KTl2AgH4 (Imm2) by WC (remark: doubtful: the cell and its end members may not have kept one structure) => mixing enthalpy with respect to Imm2 Tl3AgH4 and Imm2 K3AgH4 -9.303 meV/atom
potassium thallium silver hydride K2TlAgH4 (Imm2) by DFT-HSE06 (remark: doubtful: the cell and its end members may not have kept one structure) => mixing enthalpy with respect to Imm2 Tl3AgH4 and Imm2 K3AgH4 -108.9 meV/atom